Calculated properties

MoCo3 (space group Pmmn), (100) surface, 4.0 Å film by r2SCAN+rVV10 (remark: doubtful: it includes the strain energy of another functional's geometry) => E_surf 2.9 J/m2
Cd₅Zn₃Se₈ (space group P3m1), neutral V_{Se} (site 1 of 8), 48-atom host supercell, chemical potentials taken from the elemental phases by r2SCAN+SOC (remark: doubtful: it includes the strain energy of another functional's geometry) => formation energy 3.0 eV
MgAg₂AsS₄ (space group I4̄), Cd_{Ag} (site 2 of 2), 1 out of 8 by AM05 (remark: doubtful: it includes the strain energy of another functional's geometry) => substitution energy E_sub -0.9 eV
Hf3Ti2C2N3 (space group R-3m), neutral Ti-on-Hf antisite (next to 6 N), 40-atom cell by r²SCAN => mean outward displacement of first-shell atoms from the defect site -0.018 Å, maximum displacement of a host atom from its unrelaxed position 0.045 Å
ScCuSSe (space group C2/m), (110) surface, 10.7-Å-thick slab by TASK => ionization energy 5.3 eV
La₁₀Sn₃Sb₃ (space group P6̄2m), neutral V_{La} (next to 10 La, 3 Sb and 2 Sn), 32-atom host supercell, chemical potentials taken from the elemental phases by WC (remark: doubtful: it includes the strain energy of another functional's geometry) => formation energy 2.5 eV
fergusonite gadolinium niobate by LDA+U => maximum spin magnetic moment on a single atom 6.858 Bohr magnetons
Mg₂Rh₂Si (space group P4/mbm) by HSE06 (remark: doubtful: it includes the strain energy of another functional's geometry) => ΔH_f -0.8 eV atom⁻¹
GaPOS₃ (space group P1), Cl_{O}, 25% Cl substitution by PBEsol => total spin magnetic moment of the cell 1 Bohr magnetons, maximum spin magnetic moment on a single atom 0.220 Bohr magnetons
La₆In₂C (space group Fm3̄m), neutral Inᵢ, 36-site supercell by HSE06 => electronic DOS in a window of about ±0.4 eV centered on the Fermi energy 0.700 states/eV per atom
Sc₂RuIr (space group Fm3̄m) by r2SCAN+SOC => ΔH_f -0.9 eV atom⁻¹
CaAuAl (space group P4/nmm), (100) surface, 15.0-Å-thick slab by HSE06 (remark: doubtful) => electronic DOS in a window of about ±0.2 eV centered on the Fermi energy 0.469 states/eV per atom